Calculated properties

DFT-HSE06 predicts that the (110) surface of Cu2CdSiS2Se2 [Fmm2] (5.5 Å film) has an E_vac − E_CBM of 4.04 eV.
WC predicts that Rb2Li2ZnCdSe4 [C222] (remark: doubtful: it includes the strain energy of another functional's geometry) has a formation energy of -1.05 eV per atom.
DFT-r2SCAN gives As substituting for Si in GdMnSi [P4/nmm] (1 in 8) an electronic density of states near the Fermi level (within about 0.4 eV) of 0.700 states/eV per atom, a degree of spin polarisation around EF of -32.87 %, a net spin magnetization integrated over the cell of 91.36 Bohr magnetons and a maximum site-projected spin moment of 7.372 Bohr magnetons.
DFT-r2SCAN predicts that a Zn-on-B substitution in NaBH4 (sodium borohydride) [#137] (1/8 substitution) has a unit-cell parameter a of 4.322 Å, a length of lattice vector c of 5.877 Å, an average nearest-neighbor distance at the 4-coordinate dopant site of 1.598 Å and an atomic volume change ΔΩ/Ω0 of 4.225 %.
DFT-r2SCAN predicts that the (010) surface of Ta3W2Mo [Cmmm] (20.3 Å film) has an electronic density of states near the Fermi level (within about 0.2 eV) of 0.760 states/eV per atom.
SG4 gives InTa₃ [P4/mmm] a bulk modulus B0 of 171 GPa.
OFR2 predicts that Cd substituting for Mg in MgPt5As [P4/mmm] (1 in 4) has an electronic density of states near the Fermi level (within about 0.4 eV) of 0.443 states/eV per atom.
WC gives MgMoTi₂ [P4/mmm] a calculated band gap of 0.00 eV.
rev-vdW-DF2 predicts that the point defect In_Sn in Ge₃SeSnTe₃ [Pm] (1 in 4) has a calculated largest eigenvalue gap in the neighborhood of the Fermi level of 0.304 eV and a calculated energy separation between the highest filled and lowest empty states of 0.000 eV.
MGGAC predicts that CaNi₄Si₂ [I4/mcm] has an electronic density of states near the Fermi level (within about 0.4 eV) of 0.576 states/eV per atom.
DFT (LDA) gives Y2Ni8SiGe [Immm] a calculated band gap of 0.00 eV.
DFT-PBEsol predicts that the AsBa₄Br₅(100) surface [Immm] (4.9 Å film) has an E_vac − E_CBM of 2.00 eV.
DFT-HSE06 predicts that Au₁₂In₃Sb [Fmm2] has an electronic density of states near the Fermi level (within about 0.4 eV) of 0.246 states/eV per atom.
HSE06+D3(BJ) predicts that the neutral point defect Va_S (site 3 of 3) in ordered MoS₁.₅Te₀.₅ [P2/m] (24-atom cell) has a calculated largest eigenvalue gap in the neighborhood of the Fermi level of 0.381 eV and a calculated energy separation between the highest filled and lowest empty states of 0.381 eV.
N12-SX gives the point defect Ag_Cu in chalcopyrite copper aluminum diselenide (25% Ag) a calculated largest eigenvalue gap in the neighborhood of the Fermi level of 2.290 eV and a calculated energy separation between the highest filled and lowest empty states of 2.290 eV. Experiment gives undoped CuAlSe2 (I-42d) a band gap of 2.7 eV.
DFT-HSE06 gives the (10-11) facet of geikielite (magnesium titanate) (8.3 Å film) a specific surface energy of 1.41 J m-2.
DFT-PBEsol gives the KLuO₂(11-20) surface [P6₃/mmc] (8.4 Å film) an E_vac − E_CBM of 1.16 eV.
DFT (LDA) predicts that a neutral Ga vacancy (site 1 of 2) in Ga5AlAs6 [P31m] (36-atom cell, from the pure elements) (remark: doubtful: it includes the strain energy of another functional's geometry) has an E_form of 3.46 eV.
DFT-PBEsol gives the CaPSe₃(100) surface [P2₁/c] (11.3 Å film) an ionization energy of 5.46 eV.
PET-MAD-S 1.6 (machine-learned potential) gives Nb₅PdTaTi [Immm] an atomic volume of 17.4 Å3/atom.
DFT-HSE06 predicts that Cl₄Gd₂S [C2/c] has a total magnetic moment per atom of 2.00 μB per atom.
optB88-vdW predicts that Hf₃N [R-3c] has an electronic density of states near the Fermi level (within about 0.4 eV) of 0.667 states/eV per atom.
r2SCAN+D3(BJ)+SOC gives the Ir₇Rh₂(11-20) surface [P-31m] (4.7 Å film) an electronic density of states near the Fermi level (within about 0.2 eV) of 1.421 states/eV per atom.
DFT-r2SCAN predicts that Ge₂Ni₂Zr [I4/mmm] has an electronic density of states near the Fermi level (within about 0.4 eV) of 0.625 states/eV per atom.
DFT-PBEsol gives the (110) surface of Nb2RuTe4 [C2/m] (10.6 Å film) a WF of 4.52 eV.
DFT-PBEsol gives a slab cut parallel to the (001) plane of CoCr₃ (about 8 Å thick ({110} on the underlying cubic axes), with Fe for the outermost Co) (remark: doubtful) a WF of 5.06 eV.
DFT-PBEsol gives the point defect In_Sn (11-fold site) in Sn₅Sr₃ [Cmcm] (1 in 20) a ΔE_sub of 0.27 eV.
HSE12 predicts that the MnNi₃Zn₂(10-10) surface [P-3m1] (3.5 Å film) has an electronic density of states near the Fermi level (within about 0.2 eV) of 0.188 states/eV per atom and a degree of spin polarisation around EF of -1.84 %.
DFT-r2SCAN gives the B₂FeMn(010) surface [Amm2] (7.2 Å film) an average nearest-neighbour interatomic distance of 1.951 Å, an extent of the slab's atomic coordinates along the surface normal of 5.901 Å and a minimum interatomic distance of 1.715 Å.
HISS predicts that a slab cut parallel to the (001) plane of NiTi₃ (about 8 Å thick, with Cu for the outermost Ni) has a calculated band gap of 0.00 eV.
DFT-r2SCAN gives AgBr₄Cs₂Li [P4mm] a harmonic mean of the directional hole effective masses of 1.108 m_0 and a 50th-percentile optical transition energy of 8.883 eV.
GAM gives the (110) surface of CoPt2 [I4/mmm] (3.8 Å film) (remark: doubtful: it includes the strain energy of another functional's geometry) a specific surface energy of 1.94 J m-2.